Calculated properties

When Cs3KF4 [Pm-3m] is calculated with r²SCAN, the largest normal-mode wavenumber at the simulation cell's Brillouin-zone center is 167.8 cm⁻¹.
When Pt2GeSi [P21/m] is calculated with PET-OMAD-S (machine-learned potential) (remark: without LO-TO splitting), the maximum zone-center phonon frequency (no LO-TO splitting) is 380 cm⁻¹.
We ran PBEsol on Al3P2As (100) [I-4m2] (3.9 Å thick film) and found that its calculated bandgap is 2.00 eV.
We ran r²SCAN on Ac4O4BrCl3 [I4mm] and found that its largest normal-mode wavenumber at the simulation cell's Brillouin-zone center is 490.6 cm⁻¹ and its ΔE_mix vs. P4/nmm AcOCl and P4/nmm AcOBr is 5.157 meV per atom.
When NbCu2 [Fd-3m] is calculated with PBE, the density of electronic states g(E) within roughly 0.4 eV on either side of the Fermi level is 1.266 states/eV per atom.
Measurements on undoped SnS2 (P-3m1) find a band gap of 2.28 eV (single crystal, 300 K, indirect, XPS and IPES). We ran PBEsol on a neutral sulfur monovacancy in SnS2 [I-42d] (cell size N_atoms = 30) and found that its calculated max. energy gap near EF is 1.636 eV and its calculated E_LUMO − E_HOMO is 1.636 eV.
When the (001) surface of Cu [Fm-3m] (8.9 Å film) is calculated with PBEsol, the density of electronic states g(E) within roughly 0.2 eV on either side of the Fermi level is 0.281 states/eV per atom.
When MnNiTe2 (11-20) [R-3m] (3.8 Å thick film) is calculated with PBEsol (remark: doubtful), the net spin moment is 0.75 μB per atom.
When SiSn (0001) [R-3m] (20.6 Å film with H-terminated surfaces) is calculated with LDA, the slab thickness between the outermost non-H nuclei is 17.68 Å and the closest contact distance among atoms other than hydrogen is 2.331 Å.
When a sheet of MoW2S3Se3 is calculated with HSEsol, the calculated bandgap is 2.21 eV.
When Pb2CdS2Se (10-10) [P-3m1] (10.7 Å thick film) is calculated with LDA, the EA is 4.61 eV.
We ran PBE on Co2NiAl3 [P-3m1] and found that its density of electronic states g(E) within roughly 0.4 eV on either side of the Fermi level is 0.510 states/eV per atom, its spin polarization near the Fermi level is 9.08 %, its largest local spin magnetic moment μ_spin is 0.524 μB, its basal-plane Drude plasma energy ħω_p is 5.085 eV, its direction-averaged ρλ is 11.65 10⁻¹⁶ Ω m² and its ρλ figure of merit for basal-plane transport is 11.76 10⁻¹⁶ Ω m².
We ran r²SCAN on cubic SrF2 (111) [Fm-3m] (9.9 Å thick film) and found that its average nearest-neighbor distance is 2.496 Å, its z_max − z_min of the slab's atomic positions is 8.309 Å and its shortest interatomic distance is 2.492 Å.
When In4GaSb5 [R3m] is calculated with LDA, the formation energy from the elements is -0.09 eV atom⁻¹.
When HfNbN2 [P-6m2] is calculated with PBE (remark: without LO-TO splitting), the maximum zone-center phonon frequency (no LO-TO splitting) is 624 cm⁻¹.
When Ni3Fe (100) [I4/mmm] (3.5 Å thick film) is calculated with PBEsol, the E_vac − EF is 4.55 eV.